DFT results

Calculations on tellurium-I ((10-10) biaxial strain, ε∥ = +1.5%, ε⊥ = 0) with PBEsol (remark: doubtful: the gap is so narrow that the bands may be crossed or inverted) yield a computed electronic band gap of 0.12 eV. In experiments on unstrained Te (hexagonal, P3121), the band gap is 0.34 eV.
Calculations on Hf3TiS8 (P2/m) (on the lattice of Hf3ZrS8) with PBE+D3(BJ) yield a computed electronic band gap of 0.45 eV.